Compound	Space group	Case	Functional	Work function [eV]
PtMo	Pmma, orthorhombic	(100) surface, film 6.7 angstroms in thickness	PBE	5.1
WMoSi4	C2/m	(100) surface, 3.9 Å film	PBE	4.4